Within HSE06@PBE, Ga₄Se₃Te in #156 (-0.5% biaxial strain in the (0001) plane) is found to have a calculated smallest direct gap of 1.222 eV.

Within GGA-PBE, Al₆CuNi in #187 (on the lattice of NiAgAl6) is found to have a mean distance to the nearest neighbour of 2.573 Å and a mean distance from the Cu site to its 11 nearest neighbours of 2.754 Å.